First-principles data

compound, case, theory, remark, ΔE_ads (negative means binding) [eV]
HF adsorbed on α-quartz SiO2(10-10) with 7.6 vicinal silanols per nm², "coverage 0.76 per nm², intact", RPA@PBEsol//r²SCAN+rVV10, not checked against measurements, -0.46
I2 adsorbed on hydroxylated α-Al2O3(0001) with 15.3 × 10¹⁴ bridging OH per cm², "coverage 0.73 per nm², intact", ωB97M-V//r²SCAN+rVV10, not checked against measurements, -0.65